Task: estimate the DFT-r2SCAN result for scheelite-type strontium tungstate.
Answer: average nearest-neighbour interatomic distance 1.927 Å, unit-cell parameter a 5.446 Å, unit-cell parameter c 11.94 Å and mean interatomic distance between strontium and its 8 nearest neighbouring atoms 2.599 Å
As measured, it has a = 5.4 Å (tetragonal).

Q: What does DFT-PBEsol give for the V_C (q = 0) defect (next to 3 Mo and 1 Si) in MoSiC2 (R3m) (32-site supercell, all Δμ = 0 relative to the elemental phases)?
A: The formation enthalpy is 0.75 eV.

Q: What does WC give for Ru2PdNiSi4 (Pm)?
A: The density of states N(E) averaged over approximately EF ± 0.4 eV is 0.317 states/eV per atom.

Task: estimate the r²SCAN+D3(BJ) result for the In_Si defect in zinc metasilicate (ZnSiO3) (Pnma) (12.5% In-doped).
Answer: calculated largest energy gap near the Fermi level 4.277 eV and calculated electronic gap between occupied and empty levels 0.000 eV

Task: estimate the DFT-HSE06 result for Ge substituting for Al (8-fold site) in MnIr2Al3 (P4/mmm) (1 in 12).
Answer: density of states N(E) averaged over approximately EF ± 0.4 eV 0.227 states/eV per atom, spin polarization near the Fermi level -45.32 %, total magnetic moment per cell 12.28 μB and max. atomic spin moment ms 3.630 μB

Q: What does DFT-r2SCAN give for the (11-20) surface of Co4NiCu2 (R3m) (3.7 Å slab)?
A: The E_vac − EF is 4.38 eV.

Q: What does DFT (LDA) give for a neutral P vacancy in a sheet of CaPS3 (40-atom cell) (remark: doubtful)?
A: The electron affinity is 4.35 eV.

Task: estimate the DFT-HSE06 result for Se substituting for S in RbTlS2O8 (R32) (1 in 8).
Answer: calculated largest energy gap near the Fermi level 3.788 eV and calculated electronic gap between occupied and empty levels 3.788 eV

Task: estimate the sX-LDA result for the (111) surface of Rb2PdF6 (Fm-3m) (14.8 Å slab).
Answer: electron affinity 4.61 eV

Task: estimate the DFT-PBEsol result for Ni6GeTe2 (I4mm).
Answer: calculated band-gap energy 0.00 eV

Q: What does DFT-HSE06 give for the (101) surface of Cs2Ga3 (I4/mmm) (11.6 Å slab)?
A: The calculated band-gap energy is 0.00 eV.

Task: estimate the DFT-PBEsol result for Zr substituting for Sr in SrGeO3 (Pm-3m) (1 in 8).
Answer: density of states N(E) averaged over approximately EF ± 0.4 eV 0.052 states/eV per atom

Q: What does MACE-MPA-0 (machine-learned potential) give for AlInCu (Ima2)?
A: The Hill-averaged shear modulus GH is 24.13 GPa, the aggregate Young's modulus Y (VRH) is 65.26 GPa, the highest zone-center phonon frequency of the computed cell is 224.2 cm-1, the energy relative to the composition-weighted average of Al2Cu and In2Cu in their I4/mcm forms is 66.94 meV/atom, the ν_VRH is 0.352 and the polycrystalline longitudinal sound velocity is 4.037 km s⁻¹.

Q: What does DFT-PBEsol give for the V_O (q = 0) defect (site 10 of 12) in W2CrTeO12 (P1) (periodic cell with 32 atoms)?
A: The calculated largest energy gap near the Fermi level is 1.341 eV and the calculated electronic gap between occupied and empty levels is 1.341 eV.

Q: What does BEEF-vdW give for Zn substituting for Au in Pd2AuGa2 (P4/mbm) (1 in 6) (remark: doubtful: it includes the strain energy of another functional's geometry)?
A: The energy of substitution is 0.11 eV.

Task: estimate the N12-SX result for the (010) surface of Cd2Zn3Se2Te3 (Cm) (4.3 Å slab).
Answer: electron affinity 2.82 eV